Task: estimate the r2SCAN result for Sn2Se3 in P-3m1.
Answer: resistivity rise at 300 K 0.34 % per K, resistivity at 77 K 26 μΩ cm, resistivity of 8nm wire along best of three axes at 300 K 140 μΩ cm, current weighted mean free path at 300 K 3.8 nm, Drude lifetime at 300 K 6.0 fs and electronic thermal conductivity by Wiedemann Franz at 300 K 6.0 W/(m K)

Task: estimate the PBEsol + spin-orbit coupling result for orthorhombic platinum digermanide in Pnnm.
Answer: resistivity rise at 300 K 0.36 % per K, resistivity at 77 K 4.8 μΩ cm, resistivity of 8nm wire along best of three axes at 300 K 34 μΩ cm, current weighted mean free path at 300 K 7.7 nm, Drude lifetime at 300 K 11 fs and electronic thermal conductivity by Wiedemann Franz at 300 K 26 W/(m K)

Task: estimate the PBEsol + spin-orbit coupling result for B19 IrMo in Pmma.
Answer: resistivity rise at 300 K 0.37 % per K, resistivity at 77 K 1.4 μΩ cm, resistivity of 8nm wire along best of three axes at 300 K 18 μΩ cm, current weighted mean free path at 300 K 7.0 nm, Drude lifetime at 300 K 10 fs and electronic thermal conductivity by Wiedemann Franz at 300 K 62 W/(m K)

Q: What does PBEsol give for monoclinic palladium selenide (Pd7Se2) in P2_1/c?
A: The resistivity rise at 300 K is 0.35 % per K, the resistivity at 77 K is 17 μΩ cm, the resistivity of 8nm wire along best of three axes at 300 K is 110 μΩ cm, the current weighted mean free path at 300 K is 3.3 nm, the Drude lifetime at 300 K is 10 fs and the electronic thermal conductivity by Wiedemann Franz at 300 K is 8.8 W/(m K).

Q: What does r2SCAN give for ThCo in Cmcm?
A: The resistivity rise at 300 K is 0.34 % per K, the resistivity at 77 K is 3.7 μΩ cm, the resistivity of 8nm wire along best of three axes at 300 K is 23 μΩ cm, the current weighted mean free path at 300 K is 6.2 nm, the Drude lifetime at 300 K is 9.2 fs and the electronic thermal conductivity by Wiedemann Franz at 300 K is 41 W/(m K).

Task: estimate the r2SCAN result for tetragonal barium iridium germanide (BaIrGe3) in I4mm.
Answer: resistivity rise at 300 K 0.35 % per K, resistivity at 77 K 5.1 μΩ cm, resistivity of 8nm wire along best of three axes at 300 K 38 μΩ cm, current weighted mean free path at 300 K 8.3 nm, Drude lifetime at 300 K 11 fs and electronic thermal conductivity by Wiedemann Franz at 300 K 25 W/(m K)

Q: What does r2SCAN give for tetragonal platinum indium silicide (Pt5InSi) in P4/mmm?
A: The resistivity rise at 300 K is 0.35 % per K, the resistivity at 77 K is 3.1 μΩ cm, the resistivity of 8nm wire along best of three axes at 300 K is 30 μΩ cm, the current weighted mean free path at 300 K is 11 nm, the Drude lifetime at 300 K is 15 fs and the electronic thermal conductivity by Wiedemann Franz at 300 K is 47 W/(m K).

Q: What does r2SCAN give for hexagonal zirconium copper silicide (Zr3Cu4Si2) in P-62m?
A: The resistivity rise at 300 K is 0.37 % per K, the resistivity at 77 K is 10 μΩ cm, the resistivity of 8nm wire along best of three axes at 300 K is 92 μΩ cm, the current weighted mean free path at 300 K is 4.9 nm, the Drude lifetime at 300 K is 14 fs and the electronic thermal conductivity by Wiedemann Franz at 300 K is 9.7 W/(m K).

Q: What does r2SCAN give for hexagonal Th-Au compound ThAu2 in P6/mmm?
A: The resistivity rise at 300 K is 0.34 % per K, the resistivity at 77 K is 4.9 μΩ cm, the resistivity of 8nm wire along best of three axes at 300 K is 33 μΩ cm, the current weighted mean free path at 300 K is 8.0 nm, the Drude lifetime at 300 K is 11 fs and the electronic thermal conductivity by Wiedemann Franz at 300 K is 34 W/(m K).

Task: estimate the r2SCAN result for orthorhombic Ti5CN4 in Immm.
Answer: resistivity rise at 300 K 0.45 % per K, resistivity at 77 K 1.3 μΩ cm, resistivity of 8nm wire along best of three axes at 300 K 23 μΩ cm, current weighted mean free path at 300 K 4.3 nm, Drude lifetime at 300 K 6.0 fs and electronic thermal conductivity by Wiedemann Franz at 300 K 41 W/(m K)

Q: What does r2SCAN give for tetragonal Ti2CN in P4/mmm?
A: The resistivity rise at 300 K is 0.48 % per K, the resistivity at 77 K is 0.89 μΩ cm, the resistivity of 8nm wire along best of three axes at 300 K is 19 μΩ cm, the current weighted mean free path at 300 K is 6.7 nm, the Drude lifetime at 300 K is 9.0 fs and the electronic thermal conductivity by Wiedemann Franz at 300 K is 48 W/(m K).

Task: estimate the r2SCAN result for orthorhombic lanthanum gallium phosphide (La2GaP) in Cmcm.
Answer: resistivity rise at 300 K 0.35 % per K, resistivity at 77 K 16 μΩ cm, resistivity of 8nm wire along best of three axes at 300 K 73 μΩ cm, current weighted mean free path at 300 K 4.4 nm, Drude lifetime at 300 K 11 fs and electronic thermal conductivity by Wiedemann Franz at 300 K 8.3 W/(m K)